First-principles data

r2SCAN gives the (10-10) surface of CuAuO2 (space group P63/mmc) (5.2 Å film) a work function φ of 6.0 eV.
HSE06 predicts that the InMg3Zn2(110) surface (space group P4/mmm) (6.9 Å thick layer) (remark: doubtful: the cells may differ in a second way, such as a distortion that only some of them made, so their differences needn't come from the stated change) has a work function φ of 4.0 eV.
r2SCAN gives the (10-11) surface of Pt3Zn2 (space group R-3m) (4.8 Å film) a work function φ of 4.8 eV.
r2SCAN gives the CaTe3Y2(11-20) surface (space group P-3m1) (6.5 Å thick layer) a work function φ of 2.8 eV.